rev-vdW-DF2 predicts that the conversion of surface-bound HCOOH to surface-bound HCOO and one H adatom on Ru(0001) with acac preadsorbed at an areal density of 2.5 nm⁻² (1.59 nm² cell, acac: acetylacetonate) (remark: this method missed its lab check on clean surfaces' barriers) has an E<sub>a</sub> from the adsorbed reactant of 0.36 eV and a reverse activation barrier from the separately adsorbed products of 1.64 eV.
optB88-vdW//rev-vdW-DF2 predicts that the reaction Rh(EtCp)(cod)* → Rh(cod)* + (EtCp)* on Rh(211) precovered with 7.9 O per nm² (1.78 nm² cell, cod: 1,5-cyclooctadiene) (remark: the same calculation in rev-vdW-DF2 missed its lab check on clean surfaces' barriers) has an E<sub>a</sub> from the adsorbed reactant of 0.99 eV.